DFT results

crystal  space group  case  functional  remark  substitution energy [eV]
ordered In0.5Ga0.5Se  R3m  aluminum atom occupying a gallium lattice site (site 1 of 2), sublattice concentration 1/8  r2SCAN+rVV10  doubtful: it includes the strain energy of another functional's geometry  -0.36
α-quartz silica  P3221  tin atom occupying a silicon lattice site, sublattice concentration 1/9  HSE  -  5.03
ZrWMo2S8  P-6m2  Cr substituting for Mo, 1 in 6  r2SCAN+rVV10  -  1.33
TiV2Ir  F-43m  hafnium atom occupying a vanadium lattice site (next to 4 Ti and 4 V), sublattice concentration 1/16  vdW-DF2  doubtful: it includes the strain energy of another functional's geometry  0.72
Cu2HgSnTe4  I-42m  Cl substituting for Te, 1 in 16  PET-MAD-S 1.6 (machine-learned potential)  -  -0.29
WMo2Al  P42/mmc  rhenium atom occupying a tungsten lattice site, sublattice concentration 1/8  r2SCAN-L  doubtful: it includes the strain energy of another functional's geometry  -0.25
SrMg2Rh  R3m  cadmium atom occupying a magnesium lattice site (site 1 of 2), sublattice concentration 1/16  MACE-MPA-0 (machine-learned potential)  -  -0.18
LaTaN2O  Fmm2  phosphorus atom occupying a nitrogen lattice site (6-fold site), sublattice concentration 1/16  r²SCAN  -  2.95
NaAlPO4F  C2/c  germanium atom occupying a phosphorus lattice site, sublattice concentration 1/4  GGA-PBEsol  -  5.09
bismuth oxyselenide (Bi2O2Se)  I4/mmm  sulfur atom occupying a selenium lattice site, sublattice concentration 1/5  HSE  -  0.13
Re3As7  Im-3m  antimony atom occupying an arsenic lattice site (next to 1 As and 3 Re), sublattice concentration 1/28  PET-OMat-S (machine-learned potential)  -  0.51
HfNb3CN2  C2  vanadium atom occupying a niobium lattice site (site 3 of 3), sublattice concentration 1/15  N12  doubtful: it includes the strain energy of another functional's geometry  0.47
Sc2SbSe  Pnma  tin atom occupying an antimony lattice site, sublattice concentration 1/8  PET-OMAD-S (machine-learned potential)  -  0.66
Ag6GaSn  P4/mmm  cadmium atom occupying a silver lattice site (next to 8 Ag and 4 Ga), sublattice concentration 1/24  r²SCAN  -  -0.07
ScFeAl5  P4/mmm  molybdenum atom occupying an iron lattice site, sublattice concentration 1/4  r²SCAN  -  1.23
BaCa2MgSe4  Cmcm  arsenic atom occupying a selenium lattice site (next to 4 Ca), sublattice concentration 1/16  r²SCAN  -  2.83